Formula  Case  Functional  Remark  in-plane surface stress τ in the direction of the 7.55 Å cell vector (positive in tension) [N/m]  Surface stress τ transverse to the 7.55 Å unit-cell edge (τ > 0 tensile) [N/m]  Absolute value of the shear surface stress τ_xy with x parallel to the 7.55 Å lattice vector [N/m]
free-standing (101)-oriented anatase TiO2 film (I41/amd, 4 cation layers thick)  1:1 replacement of oxygen by NH, 2 per side in a 39 Å² (2×1) cell  r2SCAN+rVV10  not checked against measurements  2.02  0.01  0.03